First-principles data

Crystal	Space group	System	Functional	Remark	Result
alpha-Al<sub>2</sub>O<sub>3</sub>	R-3c, #167	substitutional zinc impurity at the aluminum site neighboring a missing oxygen atom, charge 0, spin 1/2, about C1 symmetry, nucleus: O with 4 Al at 1.87 to 1.98 Å, 3.9 Å from the atom with the most spin	r²SCAN on HSE06 geometries	-	¹⁷O quadrupole coupling constant 2.54 MHz; net spin within the atom's Voronoi cell 0.038 electrons
HfSiO4	I41/amd	F on O's site next to interstitial H, charge -1, spin 1/2, about C1 symmetry, nucleus: O with 1 Si at 1.61 Å and 2 Hf at 2.20 Å, 2.2 Å from the atom with the most spin	DD-PBE0 on HSE06 geometries	this charge is never the stable one; the sign means little, as η is near 1	¹⁷O quadrupole coupling constant 2.78 MHz
indium gallium zinc oxide InGaZnO<sub>4</sub>	P2/m, #10	substitutional lithium impurity at the zinc site neighboring a fluorine interstitial, Ga and Zn ordered in rows, charge +1, spin 3/2, about C1 symmetry, nucleus: O with 1 Ga at 1.89 Å and 2 Zn at 2.00 to 2.02 Å, 5.77 Å from the atom with the most spin	r²SCAN on HSE06 geometries	-	¹⁷O quadrupole coupling constant -6.03 MHz; net spin within the atom's Voronoi cell 0.448 electrons
monoclinic ZrO2	P21/c	Ga on Zr's site next to Ge on Zr's site, charge 0, spin 1/2, about C1 symmetry, nucleus: O with 1 Ga at 1.91 Å and 2 Zr at 2.21 to 2.25 Å, 2.26 Å from the atom with the most spin	r²SCAN on HSE06 geometries	a lower, rearranged state exists	¹⁷O quadrupole coupling constant -4.71 MHz; net spin within the atom's Voronoi cell 0.383 electrons
alpha-quartz SiO<sub>2</sub>	P3<sub>2</sub>21, #154	substitutional sulfur impurity at the oxygen site neighboring a substitutional sulfur impurity at the oxygen site, charge +1, spin 1/2, about C2 symmetry, nucleus: O with 2 Si at 1.59 to 1.63 Å, 3.17 Å from the atom with the most spin, mean of 2 alike	r²SCAN on HSE06 geometries	-	¹⁷O quadrupole coupling constant -5.17 MHz; net spin within the atom's Voronoi cell 0.005 electrons
monoclinic HfO<sub>2</sub>	-	substitutional sulfur impurity at the oxygen site neighboring a substitutional tungsten impurity at the hafnium site, charge +1, spin 1/2, on the O site with 4 Hf at a mean 2.20 Å, about C1 symmetry, nucleus: O with 1 W at 1.95 Å and 2 Hf at 2.10 Å, 1.95 Å from the atom with the most spin	DFT-HSE06	the sign means little, as η is near 1	¹⁷O quadrupole coupling constant -2.05 MHz; quadrupole asymmetry parameter 0.90
alpha-quartz GeO<sub>2</sub>	P3<sub>1</sub>21, #152	substitutional hafnium impurity at the germanium site neighboring a substitutional hafnium impurity at the germanium site, charge +1, spin 1/2, about C1 symmetry, nucleus: O with 1 Ge at 1.74 Å and 1 Hf at 1.94 Å, 2.54 Å from the atom with the most spin	r²SCAN on HSE06 geometries	a lower, rearranged state exists	¹⁷O quadrupole coupling constant -4.30 MHz; net spin within the atom's Voronoi cell 0.126 electrons
cubic Y<sub>2</sub>O<sub>3</sub>	Ia-3, #206	substitutional silicon impurity at the yttrium site neighboring a missing yttrium atom, charge -1, spin 1/2, on the Y site with 6 O at a mean 2.28 Å and the Y site with 6 O at a mean 2.28 Å, about C1 symmetry, nucleus: O with 1 Si at 1.68 Å and 3 Y at 2.53 to 2.87 Å, 2.72 Å from the atom with the most spin	r²SCAN on HSE06 geometries	this charge is never the stable one	¹⁷O quadrupole coupling constant -3.75 MHz; net spin within the atom's Voronoi cell 0.070 electrons
diamond (C)	-	oxygen at a substitutional site neighboring oxygen at a substitutional site, charge -1, spin 1/2, about Cs symmetry, nucleus: O with 2 C at 1.38 Å, part of the defect, 2.04 Å from the atom with the most spin	r²SCAN on HSE06 geometries	-	¹⁷O quadrupole coupling constant -12.9 MHz; net spin within the atom's Voronoi cell 0.093 electrons
hexagonal La<sub>2</sub>O<sub>3</sub>	-	substitutional nickel impurity at the lanthanum site, charge -1, spin 1, about C3v symmetry, nucleus: O with 1 Ni at 2.00 Å and 3 La at 2.33 Å, 2.0 Å from the atom with the most spin	r²SCAN on HSE06 geometries	-	¹⁷O quadrupole coupling constant -3.47 MHz; net spin within the atom's Voronoi cell 0.088 electrons
ordered Hf<sub>0.5</sub>Zr<sub>0.5</sub>O<sub>2</sub>	Pc, #7	substitutional fluorine impurity at the oxygen site neighboring a substitutional gallium impurity at the hafnium site, polar orthorhombic phase, Hf and Zr in alternate (001) planes, charge -1, spin 1/2, on the O site with 2 Hf and 1 Zr at a mean 2.11 Å, about C1 symmetry, nucleus: O with 1 Ga at 1.98 Å, 2 Zr at 2.15 to 2.21 Å and 1 Hf at 2.21 Å, 1.98 Å from the atom with the most spin	r²SCAN on HSE06 geometries	this charge is never the stable one	¹⁷O quadrupole coupling constant 1.35 MHz; net spin within the atom's Voronoi cell 0.054 electrons
MgO	Fm-3m	Sc on Mg's site next to Ti on Mg's site, charge 0, spin 3/2, about C2v symmetry, nucleus: O with 6 Mg at 2.08 to 2.11 Å, 4.7 Å from the atom with the most spin, mean of 2 alike	r²SCAN on HSE06 geometries	-	¹⁷O quadrupole coupling constant 0.44 MHz; net spin within the atom's Voronoi cell 0.001 electrons